Task: estimate the PBEsol result for the band of the antisymmetric C-H stretch of CH3 bonded to Ga (4 modes per cell) at the reacting site after the step O-H* + GaMe3 → O-GaMe2* + CH4 on alpha-cristobalite SiO2 (101) surface carrying 4.9 × 10¹⁴ single silanols/cm² (computational cell 1.6 nm² in area) (remark: the product may have lower forms).
Answer: d_avg of the bonds involved in the stretching mode 1.102 Å

Task: estimate the rev-vdW-DF2 result for the band of the Si-Cl stretch of Cl bonded to Si (one mode per cell) at the reacting site before the step SiH2Cl* → SiH* + HCl(g) (at two bonded surface atoms (Ge-SiH2Cl and Ge-H)) on Si(110) slab with H atoms on the remaining surface sites (computational cell 1.3 nm² in area).
Answer: d_avg of the bonds involved in the stretching mode 2.083 Å